We ran r²SCAN+rVV10 on a surface N atom (bonded to 3 Ti, and to W of the adsorbate; 0.3 Å above the adsorbate-free surface's top heavy atom) beside the adsorbed product of the step N-H* + WF6 → N-WF5* + HF on TiN(111) with a full NH adlayer extending the nitrogen sublattice (adsorbed at a surface density of 1.08 × 10¹⁴ per cm²) (remark: an idealized termination; the product may have lower forms) and found that its bond length N-Ti is 2.20 Å and its bond length N-W (to the adsorbate) is 1.87 Å.